Computed values

CCSD(T) with measured sublimation enthalpies run on reaction MoCp(CO)2(NO)(g) + 2 O3(g) → Mo(s) + 3 CO2(g) + HCN(g) + 3 CO(g) + 2 H2(g) finished: ΔH(298 K) of reaction = -15.19 eV